DFT results

Rh4Ir2Pt3 intermetallic in #12
functional: DFT (r2SCAN)
mean interband ε″ (800–2500 nm): 77

calcium lanthanum yttrium arsenide CaLaY2As4 in #10
functional: r2SCAN+rVV10
mean interband ε″ (800–2500 nm): 13

titanium niobium carbide TiNbC2 in #166
functional: DFT (r2SCAN)
mean interband ε″ (800–2500 nm): 8.7

Sr2AuSi in Amm2
functional: DFT (r2SCAN)
mean interband ε″ (800–2500 nm): 15

Eu2AsI in #166
functional: r2SCAN+rVV10
mean interband ε″ (800–2500 nm): 5.7

USiSe in I4/mmm
functional: DFT (r2SCAN)
mean interband ε″ (800–2500 nm): 16

titanium vanadium arsenide TiVAs in #62
functional: DFT (r2SCAN)
mean interband ε″ (800–2500 nm): 41

YZnSn in P63/mmc
functional: DFT (r2SCAN)
mean interband ε″ (800–2500 nm): 17

scandium gold indium carbide Sc4AuInC2 in #187
functional: DFT (r2SCAN)
mean interband ε″ (800–2500 nm): 21

Nb5GaSi2 in I4/mcm
functional: DFT (r2SCAN)
mean interband ε″ (800–2500 nm): 43

AcURu2 in R-3m
functional: DFT (r2SCAN)
mean interband ε″ (800–2500 nm): 35

lanthanum iridium silicide LaIr4Si2 in #136
functional: DFT (r2SCAN)
mean interband ε″ (800–2500 nm): 21

indium zirconium sulfide InZr5S8 in #12
functional: DFT (r2SCAN)
mean interband ε″ (800–2500 nm): 20

strontium palladium zinc boride Sr2Pd6ZnB in #166
functional: DFT (r2SCAN)
mean interband ε″ (800–2500 nm): 19

Au5InGa intermetallic in #123
functional: DFT (r2SCAN)
mean interband ε″ (800–2500 nm): 28

Sc2IrAgGa4 intermetallic in #38
functional: DFT (r2SCAN)
mean interband ε″ (800–2500 nm): 29

SrInAl intermetallic in #62
functional: DFT (r2SCAN)
mean interband ε″ (800–2500 nm): 26

VGeSb in #129
functional: DFT (r2SCAN)
mean interband ε″ (800–2500 nm): 16

CaCu5-type EuCu5
functional: DFT (r2SCAN)
mean interband ε″ (800–2500 nm): 43

HfZr2AgN in P4/mmm
functional: DFT (r2SCAN)
mean interband ε″ (800–2500 nm): 18

ordered Mg0.5Zn0.5Pd in #123
functional: DFT (r2SCAN)
mean interband ε″ (800–2500 nm): 18

scandium titanium platinum nitride ScTi2PtN in #140
functional: DFT (r2SCAN)
mean interband ε″ (800–2500 nm): 30

NbVNi2 intermetallic in #123
functional: DFT (r2SCAN)
mean interband ε″ (800–2500 nm): 51

magnesium indium silicide MgInSi in #11
functional: DFT (r2SCAN)
mean interband ε″ (800–2500 nm): 32

Ba3Mg7Al2 in R-3m
functional: DFT (r2SCAN)
mean interband ε″ (800–2500 nm): 44

Mg3TaIr4 intermetallic in #123
functional: DFT (r2SCAN)
mean interband ε″ (800–2500 nm): 19

RhCu5Au2 intermetallic in #139
functional: DFT (r2SCAN)
mean interband ε″ (800–2500 nm): 58

scandium copper silicide Sc3Cu4Si4 in #71
functional: DFT (r2SCAN)
mean interband ε″ (800–2500 nm): 36

LuZn12 in I4/mmm
functional: DFT (r2SCAN)
mean interband ε″ (800–2500 nm): 47

yttrium rhodium phosphide Y3Rh7P4 in #12
functional: DFT (r2SCAN)
mean interband ε″ (800–2500 nm): 30

NbRuPt intermetallic in #63
functional: DFT (r2SCAN)
mean interband ε″ (800–2500 nm): 51

Co3Ru intermetallic in #194
functional: DFT (r2SCAN)
mean interband ε″ (800–2500 nm): 53